{"formula": "Sc6IrAg5", "sg": "C2/m", "xc": "r2SCAN+rVV10", "density of states within about 0.4 eV of the Fermi energy [states/eV per atom]": 0.721}
{"formula": "Ta3Ti2WRu6", "sg": "Imm2", "xc": "PET-OMat-S (machine-learned potential)", "formation energy per atom [eV per atom]": -0.4}
{"formula": "TiAlN", "sg": "I-4m2", "case": "neutral Ti_Al, relative to the pure elements, supercell of 30 atoms", "xc": "LDA", "remark": "doubtful: it includes the strain energy of another functional's geometry", "formation enthalpy [eV]": -2.1}
{"formula": "In2S2Se", "sg": "C2/c", "case": "(001) facet, 11.9 Å thick film", "xc": "HSE06", "VBM depth below vacuum [eV]": 6.9}
{"formula": "Ba4Bi2O", "sg": "I4mm", "case": "(100) facet, 10.4 Å thick film", "xc": "HSE06", "remark": "doubtful: the cells may differ in a second way, such as a distortion that only some of them made, so their differences needn't come from the stated change", "calculated E_g [eV]": 0.6}
{"formula": "Bi3SbS6", "sg": "Cmc21", "case": "(110) surface, 8.5 Å film", "xc": "WC", "conduction band minimum below the vacuum level [eV]": 3.8}
{"formula": "ZrFePd4", "sg": "F-43m", "xc": "r2SCAN", "cell volume per atom [Å^3/atom]": 16}
{"formula": "D019 Fe3Ge", "case": "(10-11) facet, 12.0 Å thick film", "xc": "WC", "remark": "doubtful: it includes the strain energy of another functional's geometry", "surface energy [J m⁻²]": 2.7}